[vdW-DF-cx] LaIrO4 in P2_1/c, no. 14, ruthenium at the iridium position (RuIr), 1 in 4 (remark: doubtful: it includes the strain energy of another functional's geometry): substitution energy = -0.78 eV
[DFT (r2SCAN)] Mg2RhGa in P6_3/mmc, no. 194: lattice constant a = 4.322 Å, lattice constant c = 8.641 Å
[BLYP+D3] SbS2, tellurium at the sulfur position (TeS) (next to 1 Sb) in a sheet, 1 in 20 (remark: doubtful: the cells may differ in a second way, such as a distortion that only some of them made, so their differences needn't come from the stated change): ionization potential = 4.46 eV
[hybrid DFT (HSE06)] La2Rh4Ge3Si in P-4m2, neutral La vacancy, 30-atom cell, from the pure elements (remark: doubtful: it includes the strain energy of another functional's geometry): formation energy = 4.83 eV
[hybrid DFT (HSE06)] (100)-oriented TaGeSb surface in P4/nmm, no. 129, 7.4 Å film: calculated band gap = 0.00 eV
[OFR2] Zr3Ta3Al2C4 in P3m1, neutral Al-on-Ta antisite (site 2 of 3), 36-atom cell, from the pure elements (remark: doubtful: it includes the strain energy of another functional's geometry): formation energy = 2.08 eV
[DFT (PBEsol)] Ta3Nb3Pt2 in R32, no. 155: density of states within about 0.4 eV of the Fermi level = 1.015 states/eV per atom
[BLYP] TaNb3W2C3 in P3m1, no. 156, neutral tungsten on the niobium site (WNb) (site 3 of 3), 36-atom cell, from the pure elements (remark: doubtful: it includes the strain energy of another functional's geometry): formation energy = 0.53 eV